Relaxed structures from a DFT study of a Ga vacancy near the interface of pseudomorphic Al0.25Ga0.75N on GaN(0001)

They can include metastable forms and reference structures, such as a clean host or a free molecule. Learned potentials proposed many of the starting structures, and made any amorphous part.

A periodic cell (Al40Ga279N320, net moment 3 μB), relaxed in HSE06:
639
Lattice="12.7344 11.0283 0 -12.7344 11.0283 0 0 0 25.7721" pbc="T T T"
N -0.001 1.84 0.712
N -4.779 4.594 0.713
N -1.591 4.594 0.713
N 1.589 4.594 0.712
N 4.776 4.594 0.711
N -6.368 7.352 0.668
N -3.185 7.354 0.713
N -0.001 7.352 0.668
N 3.182 7.355 0.712
N 6.366 7.352 0.666
N -11.142 10.108 0.712
N -7.962 10.108 0.712
N -4.775 10.108 0.712
N -1.595 10.108 0.712
N 1.592 10.108 0.712
N 4.772 10.108 0.712
N 7.96 10.108 0.712
N 11.139 10.108 0.712
N -9.552 12.866 0.668
N -6.368 12.869 0.711
N -3.185 12.867 0.666
N -0.001 12.869 0.712
N 3.182 12.866 0.668
N 6.366 12.869 0.712
N 9.55 12.866 0.668
N -4.778 15.622 0.71
N -1.591 15.622 0.711
N 1.589 15.622 0.712
N 4.776 15.622 0.712
N -3.185 18.383 0.711
N -0.001 18.381 0.667
N 3.183 18.383 0.712
Ga -3.185 3.671 1.336
Ga -0.001 3.676 1.349
Ga 3.183 3.671 1.335
Ga -4.781 6.436 1.336
Ga -1.588 6.436 1.336
Ga 1.586 6.436 1.335
Ga 4.779 6.436 1.334
Ga -9.552 9.19 1.349
Ga -6.368 9.185 1.335
Ga -3.185 9.19 1.348
Ga -0.001 9.185 1.335
Ga 3.182 9.191 1.348
Ga 6.366 9.185 1.335
Ga 9.55 9.19 1.347
Ga -11.139 11.95 1.336
Ga -7.965 11.95 1.335
Ga -4.772 11.95 1.334
Ga -1.598 11.95 1.335
Ga 1.595 11.95 1.335
Ga 4.769 11.95 1.335
Ga 7.963 11.95 1.335
Ga 11.137 11.95 1.336
Ga -6.368 14.705 1.347
Ga -3.185 14.699 1.334
Ga -0.001 14.705 1.347
Ga 3.182 14.699 1.335
Ga 6.366 14.704 1.349
Ga -4.781 17.464 1.334
Ga -1.588 17.464 1.334
Ga 1.586 17.464 1.335
Ga 4.779 17.464 1.336
Ga -0.001 20.213 1.335
N -3.185 3.674 3.293
N -0.001 3.676 3.301
N 3.182 3.674 3.292
N -4.778 6.434 3.293
N -1.591 6.434 3.293
N 1.589 6.434 3.293
N 4.776 6.435 3.292
N -9.552 9.191 3.301
N -6.368 9.188 3.293
N -3.185 9.19 3.3
N -0.001 9.188 3.293
N 3.182 9.191 3.3
N 6.366 9.189 3.292
N 9.55 9.191 3.3
N -11.142 11.949 3.293
N -7.962 11.948 3.292
N -4.775 11.948 3.292
N -1.595 11.948 3.292
N 1.593 11.948 3.292
N 4.773 11.949 3.293
N 7.96 11.949 3.293
N 11.14 11.949 3.293
N -6.368 14.705 3.3
N -3.185 14.702 3.291
N -0.001 14.705 3.3
N 3.183 14.702 3.293
N 6.366 14.704 3.301
N -4.778 17.463 3.291
N -1.591 17.463 3.292
N 1.589 17.463 3.292
N 4.776 17.463 3.293
N -0.001 20.217 3.292
Ga -0.001 1.837 3.93
Ga -4.776 4.596 3.93
Ga -1.594 4.596 3.93
Ga 1.592 4.596 3.929
Ga 4.773 4.596 3.928
Ga -6.368 7.352 3.933
Ga -3.185 7.351 3.93
Ga -0.001 7.352 3.933
Ga 3.182 7.352 3.929
Ga 6.366 7.353 3.931
Ga -11.144 10.11 3.93
Ga -7.959 10.11 3.929
Ga -4.777 10.11 3.929
Ga -1.592 10.11 3.929
Ga 1.59 10.11 3.93
Ga 4.775 10.11 3.929
Ga 7.957 10.11 3.929
Ga 11.143 10.11 3.929
Ga -9.552 12.867 3.932
Ga -6.368 12.865 3.928
Ga -3.184 12.866 3.931
Ga -0.001 12.865 3.928
Ga 3.182 12.867 3.933
Ga 6.366 12.865 3.93
Ga 9.55 12.866 3.933
Ga -4.775 15.624 3.928
Ga -1.593 15.624 3.928
Ga 1.592 15.624 3.929
Ga 4.774 15.624 3.93
Ga -3.184 18.38 3.928
Ga 0 18.381 3.931
Ga 3.183 18.38 3.93
N 0 1.838 5.887
N -4.776 4.595 5.887
N -1.593 4.595 5.887
N 1.591 4.596 5.886
N 4.774 4.596 5.885
N -6.368 7.352 5.888
N -3.185 7.352 5.886
N -0.001 7.352 5.888
N 3.182 7.353 5.885
N 6.366 7.353 5.886
N -11.143 10.11 5.887
N -7.959 10.11 5.886
N -4.777 10.109 5.885
N -1.593 10.109 5.886
N 1.59 10.11 5.886
N 4.774 10.11 5.886
N 7.958 10.11 5.885
N 11.143 10.11 5.886
N -9.551 12.867 5.888
N -6.368 12.866 5.885
N -3.184 12.866 5.886
N -0.001 12.866 5.885
N 3.182 12.867 5.888
N 6.366 12.866 5.887
N 9.55 12.866 5.888
N -4.776 15.624 5.885
N -1.592 15.624 5.884
N 1.592 15.624 5.886
N 4.774 15.624 5.887
N -3.184 18.381 5.884
N 0 18.382 5.886
N 3.183 18.381 5.886
Ga -3.184 3.676 6.523
Ga -0.001 3.676 6.523
Ga 3.183 3.677 6.522
Ga -4.776 6.433 6.523
Ga -1.593 6.433 6.523
Ga 1.591 6.433 6.523
Ga 4.773 6.434 6.519
Ga -9.551 9.191 6.523
Ga -6.368 9.191 6.523
Ga -3.185 9.19 6.522
Ga -0.001 9.191 6.523
Ga 3.182 9.191 6.522
Ga 6.366 9.192 6.521
Ga 9.55 9.192 6.521
Ga -11.143 11.948 6.523
Ga -7.96 11.947 6.522
Ga -4.777 11.946 6.519
Ga -1.592 11.947 6.521
Ga 1.59 11.947 6.523
Ga 4.775 11.948 6.523
Ga 7.958 11.947 6.523
Ga 11.142 11.948 6.523
Ga -6.368 14.705 6.52
Ga -3.184 14.705 6.519
Ga 0 14.704 6.52
Ga 3.183 14.705 6.523
Ga 6.366 14.704 6.523
Ga -4.776 17.462 6.519
Ga -1.592 17.462 6.519
Ga 1.592 17.462 6.522
Ga 4.774 17.461 6.523
Ga 0 20.22 6.522
N -3.184 3.676 8.479
N 0 3.677 8.481
N 3.183 3.677 8.477
N -4.776 6.433 8.479
N -1.593 6.433 8.479
N 1.591 6.433 8.478
N 4.772 6.435 8.474
N -9.551 9.191 8.481
N -6.368 9.19 8.478
N -3.184 9.19 8.48
N -0.001 9.19 8.479
N 3.182 9.191 8.48
N 6.366 9.193 8.476
N 9.55 9.193 8.478
N -11.142 11.948 8.479
N -7.959 11.947 8.477
N -4.776 11.945 8.474
N -1.591 11.947 8.476
N 1.59 11.948 8.479
N 4.774 11.948 8.479
N 7.958 11.947 8.479
N 11.143 11.948 8.479
N -6.368 14.705 8.479
N -3.183 14.705 8.475
N 0.001 14.704 8.478
N 3.183 14.705 8.478
N 6.366 14.704 8.481
N -4.776 17.463 8.476
N -1.59 17.463 8.473
N 1.592 17.462 8.478
N 4.775 17.461 8.479
N 0 20.22 8.478
Ga 0 1.837 9.116
Ga -4.775 4.596 9.116
Ga -1.593 4.596 9.116
Ga 1.593 4.596 9.116
Ga 4.773 4.598 9.111
Ga -6.368 7.352 9.113
Ga -3.185 7.351 9.115
Ga -0.001 7.352 9.113
Ga 3.182 7.352 9.115
Ga 6.364 7.354 9.107
Ga -11.143 10.111 9.116
Ga -7.958 10.111 9.116
Ga -4.777 10.109 9.115
Ga -1.592 10.11 9.115
Ga 1.589 10.111 9.116
Ga 4.775 10.111 9.116
Ga 7.957 10.11 9.116
Ga 11.143 10.111 9.115
Ga -9.55 12.868 9.115
Ga -6.367 12.864 9.111
Ga -3.184 12.864 9.107
Ga -0.002 12.866 9.116
Ga 3.182 12.867 9.113
Ga 6.366 12.865 9.116
Ga 9.55 12.866 9.114
Ga -4.774 15.625 9.105
Ga -1.591 15.626 9.109
Ga 1.592 15.625 9.115
Ga 4.774 15.624 9.115
Ga -3.181 18.381 9.109
Ga 0.001 18.382 9.112
Ga 3.184 18.38 9.115
N 0.001 1.836 11.073
N -4.774 4.596 11.073
N -1.595 4.596 11.073
N 1.595 4.597 11.073
N 4.774 4.602 11.067
N -3.185 7.348 11.073
N -6.368 7.351 11.067
N -0.002 7.352 11.067
N 3.181 7.351 11.073
N 6.362 7.353 11.058
N -11.144 10.113 11.073
N -7.956 10.112 11.073
N -4.778 10.109 11.073
N -1.591 10.11 11.072
N 1.587 10.112 11.073
N 4.776 10.111 11.073
N 7.955 10.108 11.074
N 11.145 10.111 11.072
N -9.547 12.869 11.07
N -6.363 12.864 11.067
N -3.187 12.864 11.058
N -0.004 12.865 11.074
N 3.181 12.867 11.067
N 6.366 12.863 11.073
N 9.55 12.865 11.068
N -4.77 15.628 11.07
N -1.593 15.63 11.062
N 1.593 15.626 11.072
N 4.772 15.624 11.072
N -3.179 18.379 11.062
N 0.002 18.383 11.066
N 3.184 18.379 11.072
Ga -3.184 3.673 11.711
Ga 0.001 3.676 11.699
Ga 3.188 3.677 11.713
Ga -4.778 6.433 11.711
Ga -1.591 6.433 11.711
Ga 1.588 6.435 11.71
Ga 4.776 6.437 11.709
Ga -9.55 9.192 11.699
Ga -6.368 9.187 11.71
Ga -3.184 9.188 11.699
Ga -0.002 9.188 11.71
Ga 3.181 9.192 11.699
Ga 6.365 9.186 11.712
Ga 9.551 9.188 11.7
Ga -4.773 11.947 11.709
Ga -1.598 11.949 11.712
Ga 4.771 11.949 11.71
Ga 7.96 11.947 11.711
Ga 11.141 11.949 11.711
Ga -11.138 11.951 11.712
Ga -7.956 11.951 11.713
Ga 1.59 11.95 11.711
Ga -6.356 14.712 11.684
Ga -3.188 14.707 11.695
Ga -0.004 14.707 11.7
Ga 3.182 14.703 11.71
Ga 6.366 14.704 11.699
Ga -4.777 17.458 11.694
Ga -1.589 17.464 11.706
Ga 1.59 17.464 11.71
Ga 4.777 17.462 11.71
Ga 0.001 20.219 11.71
N -0.003 3.677 13.648
N -9.552 9.188 13.648
N -3.184 9.184 13.648
N 3.178 9.195 13.648
N 9.558 9.2 13.649
N -6.525 14.614 13.597
N -3.005 14.564 13.609
N 0.01 14.707 13.649
N 6.367 14.704 13.648
N -4.808 17.691 13.608
N -3.185 3.64 13.672
N 3.176 3.647 13.675
N -4.807 6.448 13.672
N -1.564 6.448 13.672
N 1.556 6.451 13.672
N 4.791 6.46 13.672
N -6.369 9.149 13.672
N 0 9.151 13.671
N 6.354 9.169 13.674
N -4.745 11.949 13.672
N -1.618 11.948 13.674
N -11.11 11.967 13.673
N -7.989 11.955 13.675
N 1.619 11.967 13.672
N 4.741 11.971 13.671
N 7.988 11.964 13.672
N 11.114 11.969 13.672
N 3.185 14.671 13.671
N -1.552 17.486 13.669
N 1.564 17.48 13.671
N 4.805 17.477 13.672
N 0.003 20.188 13.672
Ga 0.002 1.842 14.289
Ga -4.778 4.592 14.289
Ga -1.593 4.593 14.289
Ga 1.583 4.596 14.29
Ga 4.762 4.622 14.309
Al -6.368 7.348 14.275
Ga -3.185 7.349 14.289
Al -0.004 7.35 14.275
Ga 3.17 7.361 14.291
Al 6.328 7.369 14.294
Ga -11.138 10.111 14.289
Ga -7.962 10.102 14.29
Ga -4.776 10.094 14.291
Ga -1.592 10.096 14.291
Ga 1.588 10.111 14.289
Ga 4.763 10.119 14.29
Ga 7.959 10.107 14.288
Ga 11.146 10.116 14.29
Ga -6.352 12.843 14.309
Al -3.19 12.826 14.294
Al -9.546 12.869 14.275
Ga -0.005 12.87 14.288
Al 3.18 12.869 14.275
Ga 6.366 12.868 14.288
Al 9.55 12.866 14.274
Ga -1.575 15.646 14.303
Ga 1.596 15.625 14.29
Ga 4.778 15.621 14.289
Ga -3.156 18.387 14.303
Al 0.008 18.386 14.275
Ga 3.185 18.382 14.289
N -0.001 1.874 16.246
N -4.807 4.576 16.245
N -1.565 4.577 16.246
N 1.556 4.579 16.247
N -6.368 7.35 16.171
N -3.186 7.385 16.246
N -0.003 7.351 16.171
N 3.179 7.389 16.248
N 6.354 7.36 16.178
N -11.112 10.092 16.246
N -7.991 10.087 16.247
N -4.747 10.088 16.248
N -1.623 10.087 16.247
N 1.618 10.092 16.246
N 4.74 10.096 16.247
N 7.987 10.092 16.245
N 11.114 10.095 16.246
N -9.552 12.866 16.171
N -3.185 12.853 16.178
N -0.003 12.901 16.246
N 3.181 12.868 16.17
N 6.365 12.901 16.245
N 9.55 12.866 16.17
N -1.554 15.61 16.248
N 1.563 15.607 16.246
N 4.805 15.605 16.245
N -3.177 18.422 16.248
N 0 18.382 16.171
N 3.183 18.414 16.246
N 4.792 4.582 16.253
N -6.371 12.888 16.253
N -4.81 15.605 16.408
Ga -3.186 3.667 16.849
Al -0.004 3.676 16.846
Ga -4.784 6.435 16.85
Ga -1.587 6.436 16.85
Al -9.553 9.188 16.846
Al -3.185 9.187 16.847
Al 3.18 9.192 16.847
Al 9.552 9.196 16.846
Ga -11.137 11.951 16.849
Ga 1.597 11.952 16.849
Ga 7.965 11.952 16.848
Ga 11.135 11.953 16.85
Al -6.392 14.691 16.834
Ga -3.172 14.688 16.827
Al 0.004 14.704 16.846
Al 6.366 14.704 16.845
Ga -4.784 17.481 16.827
Ga 4.781 17.464 16.85
Ga 0 20.211 16.85
Ga 3.173 3.666 16.852
Ga 1.581 6.437 16.851
Ga 4.776 6.44 16.86
Ga -6.369 9.178 16.851
Ga -0.001 9.18 16.851
Ga 6.363 9.19 16.853
Ga -7.973 11.944 16.852
Ga -4.77 11.946 16.86
Ga -1.596 11.945 16.853
Ga 4.765 11.954 16.85
Ga 3.184 14.697 16.85
Ga -1.583 17.468 16.857
Ga 1.584 17.466 16.85
N -0.003 3.676 18.738
N -9.553 9.189 18.738
N -3.185 9.189 18.739
N 3.181 9.191 18.739
N 9.55 9.193 18.738
N -6.379 14.698 18.737
N 0.001 14.704 18.738
N 6.366 14.704 18.738
N -3.186 3.638 18.807
N 3.178 3.638 18.809
N -4.81 6.451 18.807
N -1.561 6.451 18.807
N 1.557 6.452 18.808
N 4.804 6.453 18.812
N -6.369 9.151 18.808
N -0.001 9.152 18.808
N 6.364 9.156 18.808
N -11.112 11.966 18.807
N -7.995 11.963 18.808
N -4.745 11.963 18.812
N -1.624 11.963 18.808
N 1.623 11.966 18.806
N 4.741 11.967 18.807
N 7.99 11.967 18.806
N 11.109 11.967 18.807
N -3.178 14.662 18.802
N 3.183 14.667 18.807
N -4.81 17.489 18.802
N -1.56 17.481 18.81
N 1.558 17.48 18.807
N 4.806 17.479 18.807
N -0.001 20.181 18.807
Ga -0.002 1.846 19.411
Ga -4.784 4.591 19.411
Ga -1.588 4.591 19.412
Ga 1.581 4.591 19.413
Ga 4.777 4.591 19.413
Al -6.369 7.351 19.41
Ga -3.185 7.359 19.412
Al -0.002 7.351 19.411
Ga 3.18 7.361 19.414
Al 6.366 7.354 19.409
Ga -11.137 10.105 19.411
Ga -7.968 10.103 19.412
Ga -4.77 10.102 19.414
Ga -1.6 10.103 19.412
Ga 1.596 10.106 19.412
Ga 4.766 10.107 19.412
Ga 7.964 10.106 19.411
Ga 11.135 10.106 19.411
Al -9.554 12.865 19.411
Ga -6.371 12.871 19.413
Al -3.184 12.865 19.409
Ga -0.001 12.874 19.412
Al 3.182 12.867 19.41
Ga 6.366 12.874 19.411
Al 9.549 12.866 19.41
Ga -4.784 15.619 19.39
Ga -1.586 15.618 19.409
Ga 1.584 15.62 19.412
Ga 4.781 15.619 19.411
Ga -3.186 18.39 19.409
Al -0.001 18.381 19.411
Ga 3.182 18.387 19.412
N -6.369 7.351 21.3
N -0.002 7.352 21.3
N 6.365 7.353 21.299
N -9.553 12.866 21.3
N -3.185 12.865 21.299
N 3.182 12.866 21.3
N 9.549 12.866 21.299
N -0.001 18.381 21.3
N -0.001 1.875 21.369
N -4.809 4.576 21.369
N -1.561 4.576 21.369
N 1.557 4.577 21.37
N 4.805 4.577 21.37
N -3.185 7.389 21.37
N 3.181 7.39 21.371
N -11.112 10.091 21.369
N -7.993 10.09 21.37
N -4.745 10.089 21.371
N -1.626 10.09 21.37
N 1.622 10.091 21.369
N 4.741 10.091 21.37
N 7.99 10.091 21.369
N 11.109 10.091 21.369
N -6.369 12.902 21.37
N -0.001 12.904 21.369
N 6.366 12.904 21.369
N -4.81 15.604 21.358
N -1.561 15.605 21.368
N 1.558 15.605 21.369
N 4.806 15.604 21.369
N -3.185 18.418 21.368
N 3.182 18.417 21.369
Ga -3.185 3.667 21.973
Al -0.002 3.676 21.974
Ga 3.182 3.667 21.973
Ga -4.784 6.437 21.973
Ga -1.586 6.437 21.973
Ga 1.582 6.437 21.973
Ga 4.781 6.438 21.972
Al -9.552 9.19 21.974
Ga -6.369 9.181 21.973
Al -3.185 9.189 21.974
Ga -0.002 9.181 21.973
Al 3.182 9.191 21.974
Ga 6.366 9.182 21.972
Al 9.549 9.19 21.973
Ga -11.137 11.951 21.973
Ga -7.968 11.951 21.973
Ga -4.769 11.951 21.972
Ga -1.601 11.952 21.972
Ga 1.598 11.952 21.973
Ga 4.766 11.952 21.973
Ga 7.965 11.952 21.972
Ga 11.133 11.952 21.972
Al -6.367 14.705 21.969
Ga -3.187 14.697 21.967
Al -0.002 14.704 21.973
Ga 3.182 14.696 21.973
Al 6.366 14.704 21.974
Ga -4.784 17.464 21.967
Ga -1.586 17.466 21.971
Ga 1.583 17.466 21.973
Ga 4.781 17.465 21.973
Ga -0.001 20.21 21.973
N -3.185 3.636 23.929
N 3.182 3.636 23.929
N -0.002 3.676 23.867
N -4.811 6.453 23.93
N -1.559 6.453 23.93
N 1.556 6.453 23.93
N 4.808 6.453 23.929
N -9.552 9.19 23.867
N -6.369 9.15 23.93
N -3.185 9.19 23.867
N -0.001 9.151 23.93
N 3.182 9.191 23.867
N 6.366 9.151 23.929
N 9.549 9.191 23.866
N -11.11 11.967 23.929
N -7.995 11.967 23.929
N -4.742 11.967 23.929
N -1.627 11.967 23.929
N 1.625 11.967 23.929
N 4.74 11.967 23.929
N 7.992 11.967 23.929
N 11.107 11.967 23.929
N -6.368 14.705 23.864
N -3.185 14.665 23.926
N -0.001 14.704 23.866
N 3.182 14.665 23.929
N 6.366 14.704 23.867
N -4.811 17.481 23.926
N -1.559 17.481 23.928
N 1.556 17.481 23.929
N 4.808 17.481 23.929
N -0.001 20.179 23.929
Ga -0.001 1.843 24.531
Ga -4.781 4.592 24.532
Ga -1.589 4.592 24.532
Ga 1.586 4.593 24.531
Ga 4.779 4.593 24.529
Al -6.369 7.352 24.541
Ga -3.185 7.357 24.532
Al -0.002 7.352 24.541
Ga 3.182 7.357 24.531
Al 6.366 7.352 24.538
Ga -11.14 10.107 24.531
Ga -7.965 10.107 24.531
Ga -4.772 10.107 24.531
Ga -1.598 10.107 24.531
Ga 1.595 10.107 24.531
Ga 4.77 10.107 24.531
Ga 7.962 10.107 24.531
Ga 11.137 10.107 24.531
Al -9.552 12.866 24.54
Ga -6.368 12.872 24.529
Al -3.185 12.867 24.538
Ga -0.001 12.871 24.531
Al 3.182 12.866 24.54
Ga 6.366 12.871 24.531
Al 9.549 12.866 24.541
Ga -4.781 15.621 24.529
Ga -1.589 15.621 24.529
Ga 1.586 15.621 24.531
Ga 4.778 15.621 24.531
Ga -3.185 18.385 24.529
Al -0.002 18.38 24.54
Ga 3.182 18.385 24.531
